Calculated properties

According to DFT (r2SCAN), orthorhombic FrBePO4 [Pnma] has an energy of formation of -2.66 eV per atom. According to r²SCAN+U, orthorhombic iron tungsten oxide Fe2WO6 [Pnnm] has an energy of formation of -1.85 eV per atom. According to r²SCAN+rVV10, triclinic C11H14ClNO3S [P-1] has an energy of formation of -0.26 eV per atom. At the r²SCAN+rVV10 level, tetragonal cesium thallium vanadium selenide Cs2TlVSe4 [I-42m] shows an energy of formation of -1.06 eV per atom. At the DFT (r2SCAN) level, tetragonal KPN2 [I-42d] shows an energy of formation of -0.71 eV per atom. At the DFT (r2SCAN) level, NbPd4Cu2 [P1] shows an energy of formation of -0.21 eV per atom. According to r²SCAN+rVV10, tetragonal Sr2CaSbN [P4/mmm] has an energy of formation of -1.21 eV per atom. At the r²SCAN+rVV10 level, monoclinic protactinium tin selenide PaSnSe3 [P21/m] shows an energy of formation of -1.09 eV per atom. According to DFT (r2SCAN), orthorhombic barium gold oxide Ba6Au3O [Cmc21] has an energy of formation of -1.03 eV per atom. According to DFT (r2SCAN), YInO3 [R-3c] has an energy of formation of -2.70 eV per atom. According to DFT (r2SCAN), tetragonal NaBiWTeO8 [I-4] has an energy of formation of -1.68 eV per atom. According to r²SCAN+rVV10, BaCu2SnSe4 [I222] has an energy of formation of -0.83 eV per atom. At the r²SCAN+rVV10 level, monoclinic C12H10Mn2N4O10 [P21/c] shows an energy of formation of -0.69 eV per atom. At the r²SCAN+rVV10 level, PbHoInBr6 [P-31c] shows an energy of formation of -1.43 eV per atom. At the r²SCAN+rVV10 level, tetragonal barium calcium bismuth fluoride Ba2Ca4Bi3F2 [I4/mmm] shows an energy of formation of -1.92 eV per atom. At the DFT (r2SCAN) level, orthorhombic thallium chromium oxide Tl2CrO4 [Pnma] shows an energy of formation of -1.54 eV per atom. Measurements on it find a formation enthalpy of -225.8 kcal/mol (298 K).